- ZnMgSi$_2$O$_6$ (Cm, #8), SL with (m, n) = (1, 1): PBE mean nearest-neighbour (NN) distance of magnesium for a coordination number of 6 2.262 Å, mean nearest-neighbour (NN) distance of zinc for a coordination number of 6 2.266 Å